First-principles data

amorphous SiO2 surface bearing 4.1 OH groups per nm², Mo(CO)6 adsorbed on a full inhibitor layer of trimethoxy(phenyl)silane (bound by SiPh(OMe)3 + H* → SiC8H11O2* + CH4O; 2.1 per nm²), less one molecule per cell,, 1.45 nm² cell by transition-state theory on ωB97M-V//r2SCAN+rVV10 (remark: not checked against measurements; one patch of a glass that a learned potential made; the reference layer relaxed to a lower form; the slab has a lower form; with estimated vibrations) → molecular desorption activation energy from the local Arrhenius slope at 250 °C 0.65 eV, log10 of the molecular desorption rate constant in s⁻¹ at 150 °C 8.7, log10 of the molecular desorption rate constant in s⁻¹ at 250 °C 10.2, log10 of the molecular desorption rate constant in s⁻¹ at 350 °C 11.2